gas-phase reaction Si(NH2)(OMe)3 → Si(OMe)3 + NH2 / a collision-limit estimate on r2SCAN-D4//PBE0-D3(BJ) (remark: not checked against measurements) / log₁₀ of the upper-bound high-pressure-limit rate coefficient in s⁻¹ at 200 °C -31.4 / log₁₀ of the upper-bound high-pressure-limit rate coefficient in s⁻¹ at 300 °C -22.8 / log₁₀ of the upper-bound high-pressure-limit rate coefficient in s⁻¹ at 400 °C -16.7
gaseous [InCl2(NEt2)]2 / PBE0-D3(BJ) / μ 0.38 D / E_HOMO -7.86 eV / theoretical frontier orbital energy gap 6.13 eV / zero-point energy (ZPE) 749.2 kJ/mol / entropy at 298 K and standard pressure 687 J/(mol K) / ω of the strongest IR band (harmonic) 372 cm⁻¹
polar orthorhombic (Pca21) Hf₀.₅Zr₀.₅O₂ with Ga on 6.25% of the cation sites and F on 3.12% of the anion sites, no applied stress, one quasirandom Hf₁₅Zr₁₅Ga₂O₆₂F₂ supercell, single-domain homogeneous reversal, Pbcm-mediated, O crossing from one side of the cation planes to the other / DFT (PBEsol) (remark: the same calculation in r2SCAN+rVV10 missed its lab check; real films switch at far lower fields) / intrinsic coercive field from the maximum slope of the switching path, forward 13.1 MV/cm / intrinsic coercive field from the maximum slope of the switching path, backward 13.4 MV/cm
gaseous WF2(OH)⁺, singlet, cation of: difluoro(hydroxo)tungsten / r2SCAN-D4//ωB97X-D3(BJ) (remark: a ground state's spin is unsure) / ΔE_elec(triplet − singlet) 0.03 eV
aqueous-phase [AsCl₃], trigonal-pyramidal coordination, total spin 0 / ωB97M-V/SMD//B3LYP-D4 with no outer waters / WBI of the As-Cl bond 0.89
gaseous InCl2(NH2), name: amidodichloroindium / binary-encounter-Bethe (BEB) theory on Hartree-Fock orbitals with an ωB97M-V threshold (remark: not checked against measurements) / σ_max (total electron-impact ionization) 12.1 Å² / electron ionization (EI) cross-section peak energy 76 eV
amorphous Si₃N₄ with 4.3 NH₂ and 4.3 NH per 100 Å² of surface, reaction [C4H10O3Si]H* + Hf(NMe2)4 → [C4H10O3Si]Hf(NMe2)3* + HNMe2 (Hf(NMe2)4 = tetrakis(dimethylamido)hafnium) at a full inhibitor layer of butyltrihydroxysilane (bound by Si(nBu)(OH)3 + NH2* → SiC4H11O3* + NH3; 3.4 per nm²), less one molecule per cell,, lateral cell area 1.16 nm², under 10 Pa of gas / transition-state theory on rev-vdW-DF2//r2SCAN+rVV10 (remark: not checked against measurements; an unconfirmed saddle; its edge-sharing tetrahedra may be unusually reactive; one patch of a glass that a learned potential made; the reference layer relaxed to a lower form; the separated products may be too high; the slab has a lower form; with estimated vibrations) / lg(r_net / s⁻¹) per site, competing pathways excluded, T = 150 °C 4.1 / lg(r_net / s⁻¹) per site, competing pathways excluded, T = 250 °C 3.5 / lg(r_net / s⁻¹) per site, competing pathways excluded, T = 350 °C 2.1
O site occupied by F in a stack of amorphous HfO₂ between two Ti₃AlC(001) contacts, mixed Al/Hf site (1 Al, 2 Hf), 1.8 Å from the electrode's outermost plane at interface 1, 7.2×10¹³ cm⁻² / DFT (PBEsol) (remark: one site in one model; includes a wider rearrangement of the stack; not checked against measurements) / E_f at the electrode's E_F (F₂ and O₂ molecule references) 0.71 eV
t-Hf₀.₅Zr₀.₅O₂:Sb (P42/nmc) with 12.5% Sb on the cation sublattice and 3.12% charge-compensating V_O on the O sublattice, zero pressure, one Hf₁₄Zr₁₄Sb₄O₆₂ SQS / r2SCAN+rVV10 (remark: the tetragonal cell is distorted, and is tetragonal only on average) / density 8.016 g/cm^3 / ω_eff of the polar phonons 250 cm⁻¹
In–P oxidation by Br₂(aq) in InP modeled as the InCl₂(H₂O)-PH₂ cluster, 3 more waters included explicitly, 1 mol dm⁻³ etchant, oxidation proceeds stepwise / PBE0-D3(BJ)/SMD//B3LYP-D4 (remark: this method missed its lab check; rough, as its top isn't a saddle; the metal has fewer neighbors than in many solids, so may react far more easily than its film; the metal may hold too few waters; ωB97M-V's barriers on metals are below measured ones) / maximum Gibbs energy rise from the reactants or any minimum to a later transition state at 25 °C 21.9 kJ/mol / log10(k_Eyring/s⁻¹) per bond at 25 °C with 1 mol/L etchant 9.0
gas-phase dissociation SiMeCl3⁺ → SiCl3⁺ + CH3 / ωB97M-V//ωB97X-D3(BJ) (remark: not checked against measurements) / energy change on dissociation at 0 K 1.09 eV
the aqueous reaction HCl + GeCl2(OH)(OGeH3) → GeH3(OH) + GeCl3(OH), undissociated molecules at 1 mol/L in pure water, no explicit solvent / ωB97M-V/SMD//B3LYP-D4 (remark: checked against only a few measurements) / ΔG_rxn at 25 °C -19.1 kJ/mol / reaction electronic energy -16.2 kJ/mol
amorphous In-Zn oxide (In:Zn = 2:1), O atom (bonded to 3 In; 3.10 Å from the defect) at an O vacancy holding one H (charge -1; as H on metal; the missing O was bonded to 3 In and 1 Zn; nearest metals In at 1.8 Å, In at 2.0 Å, Zn at 2.1 Å, In at 3.2 Å and In at 3.4 Å) / LAK on r2SCAN geometries (remark: such values missed their lab check; a learned potential made the glass; it may ionize in a larger cell; metals trap two of the electrons, and in HSE06 such forms are almost never as stable as charge +1; includes a lasting rearrangement of the glass) / nuclear quadrupole coupling constant C_Q of ¹⁷O 4.93 MHz
5-layer stack of BN in Ab Ba Cb Bc Cb stacking, stacking written from the bottom layer up, anion sites capitalized / r2SCAN+rVV10 / lattice constant (fixed at the monolayer value) 2.498 Å
amorphous InGaZnO₄, O atom (neighbours Zn at 1.85 Å (which has 4 O), In at 2.01 Å (5 O), In at 2.08 Å (5 O)), sample 4, generated by quenching, no defect introduced, smeared by 1 eV, energy axis anchored to the peak position measured for ZnO / r2SCAN with half a core hole (remark: not checked against measurements; a learned potential made the glass) / cross section at the 1st of 4 maxima in the O K-edge NEXAFS spectrum 0.97 Mb / oxygen K-edge photoabsorption cross section at peak 2 of 4 0.86 Mb / O K-edge absorption cross section at the 3rd of 4 peaks 0.58 Mb / absolute height of the 4th of 4 oxygen K-edge XAS peaks 0.57 Mb
isolated neutral Co–Sn diatomic system, zero of energy at infinitely separated atoms, lowest electronic state obtained / scalar-relativistic LDA (remark: not checked against measurements) / E_int at R = 2.2 Å -3.662 eV
CH₃OH* → CH₃O* + H* on Mo(110) precovered with 7.1 F/nm², supercell area of 1.12 nm² / rev-vdW-DF2 (remark: the barrier may be too high, as the path starts above the reactants' lowest state; the layer rearranges into a higher form than its reference, and a lower one may exist) / oxygen-hydrogen distance in the activated complex (bond being broken) 1.20 Å / imaginary frequency of the transition state (magnitude, rigid slab) 1175 cm⁻¹ / net adsorbate charge at the transition state from Bader analysis -0.28 e / ZPE(TS) − ZPE(reactant state) -0.20 eV
amorphous In-Ga-Zn-O (In:Ga:Zn = 3:2:1), O atom (bonded to 1 In, 2 Ga and 1 Zn at 1.89 to 2.56 Å), quenched structure 1, no defects / HSE06 on r2SCAN geometries (remark: such values missed their lab check; a learned potential made the glass) / nuclear quadrupole coupling constant C_Q of ¹⁷O 4.63 MHz
gaseous FeI2(CO)3⁺, doublet, rearranged, cation of: tricarbonyldiiodoiron / PBE0-D3(BJ)//ωB97X-D3(BJ) (remark: a ground state's spin is unsure; lacks the spin-orbit correction) / electronic energy of the sextet relative to the doublet 0.17 eV
interstitial C at the coincidence interface of Si-terminated CoSi2(111) with two sheets of graphene, interfacial area of 1.10 nm² per solute, 3:7 surface-cell matching, rotated 10.9°, strains of 0.1% and 0.1% applied to the graphene / rev-vdW-DF2 (remark: the same calculation in r2SCAN missed its lab check; an idealized interface, with no sites tried inside the graphene) / Rice-Wang embrittlement energy per solute atom, signed negative for embrittlers and positive for cohesion enhancers, solute ending up on the CoSi₂ fracture surface -0.03 eV
gas-phase reaction e + BiH₂ → BiH + H⁺ + 2e / r2SCAN-D4//ωB97X-D3(BJ) (remark: not checked against measurements) / minimum energy thermochemically required for the reaction at 0 K 15.73 eV
one Rh atom on suspended single-layer 1H-MoS₂ with a pair of neighbouring V_S in the upper face / r2SCAN+rVV10 (remark: not checked against measurements) / crossing barrier from the upper face to the lower face, with the landed adatom as initial state 3.26 eV / permeation barrier through the sheet from the lower side, relative to the adsorption site where the atom lands 1.63 eV
rutile (TiO₂), Ca substitutional on Ti / hybrid DFT (HSE06) (remark: the host's gap is unsure) / transition level ε(0/−2) measured from the VBM 0.34 eV / transition level ε(0/−2) measured down from the CBM 3.07 eV
wurtzite AlN (P63mc), Sb on Al's site, neutral, 1e20 defects/cm³ / HSE06 (partly with r2SCAN force constants) + T-matrix and Boltzmann transport (remark: the same calculation in r2SCAN missed its lab check) / average inverse relaxation time for phonon-defect scattering at 2 THz (force-constant change ΔK only) 3.2 ns⁻¹ / average inverse relaxation time for phonon-defect scattering at 3 THz (force-constant change ΔK only) 36 ns⁻¹ / average inverse relaxation time for phonon-defect scattering at 4 THz (force-constant change ΔK only) 300 ns⁻¹ / average inverse relaxation time for phonon-defect scattering at 6 THz (force-constant change ΔK only) 99 ns⁻¹ / average inverse relaxation time for phonon-defect scattering at 8 THz (force-constant change ΔK only) 100 ns⁻¹ / average inverse relaxation time for phonon-defect scattering at 12 THz (force-constant change ΔK only) 83 ns⁻¹
amorphous Ga₂O₃, Ga atom (bonded to 6 O; 3.88 Å from the defect) at an O vacancy holding one H (charge -1; as H on metal; the missing O was bonded to 3 Ga; nearest metals Ga at 1.6 Å, Ga at 1.6 Å, Ga at 2.1 Å, Ga at 3.3 Å and Ga at 3.4 Å) / DFT (r2SCAN) (remark: not checked against measurements; a learned potential made the glass; metals trap two of the electrons, and in HSE06 such forms are almost never as stable as charge +1; without the cell's charged background, about 0.2 eV higher per unit of positive charge; with the core hole its sign may differ) / Ga 1s binding energy shift in the initial-state approximation, relative to the Ga mean in the pristine film -0.64 eV / initial-state contribution to the Ga 1s binding energy shift, referenced to the same atom with no defect present -0.14 eV
Sc-doped rocksalt AlN with 25% of the cation sites substituted, zero pressure, one Al₃₆Sc₁₂N₄₈ SQS / DFT (LDA) (remark: the same calculation in r2SCAN+rVV10 missed its lab check) / ΔE vs. wurtzite (B4) 23.8 meV per formula unit
wurtzite GaN (P63mc), S on N's site next to interstitial H, charge 0 / DFT (r2SCAN) / Bader effective charge of an individual Ga atom at a distance of 0.4 Å from the defect center 1.55 e / N Bader charge averaged over 3 atoms located 2.0 Å from the center of the defect -1.61 e / Ga Bader charge averaged over 3 atoms located 3.1 Å from the center of the defect 1.62 e / Ga Bader charge averaged over 3 atoms located 3.5 Å from the center of the defect 1.55 e / N Bader charge averaged over 3 atoms located 3.7 Å from the center of the defect -1.60 e / Bader effective charge of an individual Ga atom at a distance of 4.4 Å from the defect center 1.62 e
the gas-phase ion-pair formation e⁻ + CHF2I → CF2I⁺ + H⁻ + e⁻ / PBE0-D3(BJ)//ωB97X-D3(BJ) (remark: not checked against measurements) / minimum energy thermochemically required for the reaction at 0 K 11.56 eV
clean (0001) face of Al₂O₃ in the alpha phase, intact adsorbed HCOOH, θ = 0.73 nm⁻² / r2SCAN on r2SCAN+rVV10 geometries (remark: at best metastable, as a reacted form is lower) / ΔVL on adsorption with respect to the adsorbate-free substrate -0.74 eV
amorphous Al₂O₃ film on ZnO(112̄0), mean line of the regular O atoms inside the amorphous Al2O3 in a stack / PBEsol ΔSCF on HSE06 geometries (remark: one small model of the interface; includes this model's interface dipole) / O 1s BE shift (reference: mean peak position inside the ZnO) 0.49 eV
amorphous In-Ga-Zn-O (In:Ga:Zn = 1:3:2), Zn atom (bonded to 4 O; 3.52 Å from the defect) at an O vacancy holding one H (charge +1; as H on metal; the missing O was bonded to 3 Ga; nearest metals Ga at 1.7 Å, Ga at 1.9 Å, Ga at 2.0 Å, Zn at 3.5 Å and Zn at 3.5 Å) / DFT (r2SCAN) (remark: not checked against measurements; a learned potential made the glass; without the cell's charged background, about 0.2 eV higher per unit of positive charge; with the core hole its sign may differ) / Zn 1s binding energy shift in the initial-state approximation, relative to the Zn mean in the pristine film -0.06 eV / initial-state contribution to the Zn 1s binding energy shift, referenced to the same atom with no defect present -0.12 eV
cubic CdS (F4̄3m), shifted antiphase boundary on (110), translated along the interface relative to the ideal geometry / DFT (r2SCAN) / dilatation normal to the fault plane 0.385 Å